BSb, neutral Sb vacancy in a sheet, 32-atom cell; GGA-PBEsol; calculated largest eigenvalue gap in the neighborhood of the Fermi level: 0.241 eV; calculated ε(lowest unoccupied) − ε(highest occupied): 0.000 eV
ZnHgSeSO<sub>8</sub> (Pm, no. 6), N<sub>O</sub> (site 2 of 6), 1 in 16; revPBE; calculated largest eigenvalue gap in the neighborhood of the Fermi level: 0.607 eV; calculated ε(lowest unoccupied) − ε(highest occupied): 0.409 eV